orthorhombic ScOI [Pmmn]
functional: r2SCAN+D3(BJ)
m_e*: 1.38 m₀